Compound, Space group, Functional, Volume [Å3/atom]
tetragonal Li2ZnSnS4, "I-4, No. 82", r2SCAN+rVV10, 21.0